According to r2SCAN+rVV10, the band of the bend of CH bonded to two C and Hf (mixed with the C-C stretch of CH bonded to two C and Hf; the highest in wavenumber of 6 such; 2 modes per cell) at the reacting site after the step O-H* + O-Hf(C5H5)(NMe2)2* → (O)2Hf(C5H5)(NMe2)* + HNMe2 (earlier: HfCp(NMe2)3 binds at O-H and loses NMe2 as HNMe2) on SiO2 (amorphous, surface OH: 4.1 nm⁻²) (supercell cross-section 1.5 nm²) (remark: one small patch, and a learned potential made the glass; the product may have lower forms) has a proportion of the band due to the named motion of 56 %.